Calculations on C on Mg's site in MgO in Fm-3m with r²SCAN with HSE06 band edges yield a zero phonon line (electron capture at charge +2) of 3.68 eV, a relaxation energy (electron capture at charge +2) of 2.19 eV, a mean phonon energy (electron capture at charge +2) of 89 meV, a lower bound on the Huang Rhys factor (electron capture at charge +2) of 24.5, a classical barrier to nonradiative capture (electron capture at charge +2) of 0.25 eV and an emission width at 300 K (electron capture at charge +2) of 1.07 eV. Calculations on indium replacing molybdenum in molybdenite (MoS2) in No. 194 with DD-RSH-CAM (remark: a lower state may be missing; this method missed its lab check on levels) yield a zero phonon line (electron capture at charge 0) of 1.03 eV, a relaxation energy (electron capture at charge 0) of 0.01 eV, an emission peak if radiative (electron capture at charge 0) of 1.02 eV and an emission width at 300 K (electron capture at charge 0) of 0.06 eV.